At the HSE06 level, a (100)-oriented tetragonal LaNiAgSi2 surface (P4/nmm, tetragonal) (6.3 Å thick film) shows a calculated band gap of 0.0 eV.